With LAK, we obtain for NbNiAs2 (Pnma, #62) (r2SCAN-relaxed structure, b < a < c) an areal ballistic conductance for transport normal to the (111) plane of 0.322 ×10¹⁵ S/m².